Simulation summary

crystal	system	functional	remark	on-site spring constant k_min of phosphorus in the most compliant direction [eV/Å²]	on-site IFC of P (intermediate axis) [eV/Å²]	maximum principal value of the onsite force-constant tensor Φii of the phosphorus atom [eV/Å²]
Ge	P interstitial, q = -1	DFT-r2SCAN	rough, as its electronic state depends on the k-points; rough, as an atom is too loosely held to be harmonic; sensitive to a small gap between the defect's levels	1.4	9.9	21.1